First-principles data

[r²SCAN] sanguite (KCuCl3) in P21/c: rms displacement along one axis at 0 K (K) = 0.070 Å, rms displacement along one axis at 0 K (Cu) = 0.054 Å, rms displacement along one axis at 0 K (Cl) = 0.065 Å
[r²SCAN+rVV10] triclinic TlBi₂Cl₇ in No. 2: rms displacement along one axis at 0 K (Tl) = 0.054 Å, rms displacement along one axis at 0 K (Bi) = 0.039 Å, rms displacement along one axis at 0 K (Cl) = 0.067 Å
[r²SCAN] BaSr5O6 in C2/m: rms displacement along one axis at 0 K (Ba) = 0.036 Å, rms displacement along one axis at 0 K (Sr) = 0.040 Å, rms displacement along one axis at 0 K (O) = 0.063 Å
[r²SCAN] Ba2RhTaO6 in P63/mmc: rms displacement along one axis at 0 K (Ba) = 0.036 Å, rms displacement along one axis at 0 K (Rh) = 0.029 Å, rms displacement along one axis at 0 K (Ta) = 0.026 Å, rms displacement along one axis at 0 K (O) = 0.057 Å